Task: estimate the r²SCAN result for an O atom (bonded to 1 In, 2 Ga and 1 Zn; 3.56 Å from the defect) at interstitial H (charge +1; as a hydroxyl; nearest metals Ga at 2.6 Å, Zn at 2.7 Å, In at 2.7 Å, In at 3.0 Å and In at 3.0 Å) in amorphous InGaZnO4 cooled from the melt at 270 K/ps (remark: not checked against measurements; a learned potential made the glass; includes a lasting rearrangement of the glass; without the cell's charged background, about 0.2 eV higher per unit of positive charge; with the core hole its sign may differ).
Answer: initial-state O 1s binding-energy shift (relative to its element's mean in the defect-free film) 0.56 eV and initial-state O 1s binding-energy shift (relative to the same atom without the defect) -0.04 eV